Computed values

clean Si(001)-2×1, band of the antisymmetric Si-H stretch of SiH2 bonded to two Ge (one mode per cell) at the reacting site after the step SiH2(g) → SiH2* (at neighbouring atoms of two dimers in one row (bare Ge and bare Ge)), 2.4 nm² cell | r2SCAN+rVV10 (remark: the product may have lower forms) | harmonic wavenumber: 2181 cm-1 | anharmonic wavenumber (Morse estimate): 2100 cm-1 | harmonic wavenumber with D in place of H: 1577 cm-1
amorphous SiO$_{2}$ with 4.1 OH/nm², band of the antisymmetric C-H stretch of CH2 bonded to two C (mixed with the antisymmetric C-H stretch of CH2 bonded to C and Si; one mode per cell) at the reacting site after the step O-H* + Si(nPr)(OMe)3 → O-Si(nPr)(OMe)2* + MeOH, computational cell 1.5 nm² in area | DFT-PBEsol (remark: such values missed their lab check in r2SCAN+rVV10; one small patch, and a learned potential made the glass; the product may have lower forms) | harmonic wavenumber: 2988 cm-1